bare α-Al₂O₃(1-102) slab, ordered monolayer of the amine C12H27N (R-NH2 → RNH2*, R = dodecyl) by BEEF-vdW on rev-vdW-DF2 geometries (remark: this kind of calculation missed its lab check) -> more stable of the coverages 2.74 and 4.11 by energy per molecule 2.74 molecules/nm²